Calculated properties

## wurtzite ZnO, cell relaxed at zero pressure
LDA results
remark: not checked against measurements; the wurtzite cell's phonons weren't tested
energy relative to the rock-salt phase: -218.6 meV per formula unit